DFT results

We ran PBE+D3 on In2Ga2SbAsBi2 in R3m (remark: doubtful: it includes the strain energy of another functional's geometry) and found that its energy of mixing from InGaSbBi and InGaAsBi in the R3m structure is 5.377 meV/atom.